W2Mo2STe7 in P3m1, neutral Te vacancy (site 5 of 7), 36-atom supercell / PBEsol / total spin magnetic moment of the cell: 0.000 μ_B / highest spin moment of any atom: 0.000 μ_B